Simulation summary

[DFT-r2SCAN] trigonal TiHf2C2N (P3m1, no. 156), phosphorus on the carbon site (PC) (next to 3 Hf and 3 Ti), 1 out of 8: lattice parameter a = 3.241 angstrom, c-axis lattice parameter = 7.877 angstrom, average distance from the impurity site to the 6 nearest atoms = 2.399 angstrom, ΔV_atom/V_atom = 3.869 %